DFT results

rhombohedral double perovskite Ba₂BiTaO₆, (101̄0) in-plane biaxial strain of +2%, no out-of-plane cell relaxation; PET-OMat-S (machine-learned potential); energy relative to the unstrained cell: 9.383 meV/atom; mean in-plane stress, positive in tension: 4.777 GPa
BaPt₂As (space group I4̄2d, #122), uniaxial [110] strain of -3%; HSE06; energy relative to the unstrained cell: 2.362 meV/atom; uniaxial stress, positive in tension: -0.940 GPa
ScInZr₄N₆ (space group C2/m, #12); r²SCAN; mean distance from Sc to its 6 nearest neighbours: 2.281 Å; mean distance from In to its 6 nearest neighbours: 2.313 Å
AgAlO2 (space group P63/mmc), +1% biaxial strain in the (0001) plane; r2SCAN0; calculated band gap: 3.92 eV; vs lab value: unstrained AgAlO2 (β, cristobalite type): band gap 2.95 eV
Cs2TaSCl5 (space group I4mm); rev-vdW-DF2 (remark: doubtful); electron effective mass: 1.67 electron masses
SrCaY₂Au₄Zn₄ (space group C2/m, #12), +1.2% (001) biaxial strain; GGA-PBEsol (remark: without LO-TO splitting); highest zone-center phonon: 187 cm⁻¹
CsNaZnS₂ (space group I4̄m2, #119); r²SCAN (remark: without LO-TO splitting); highest zone-center phonon: 355 cm⁻¹
Li4GaBr5 (space group I4/m); r²SCAN; lowest optical phonon at the zone centre (negative if imaginary): -49.13 cm⁻¹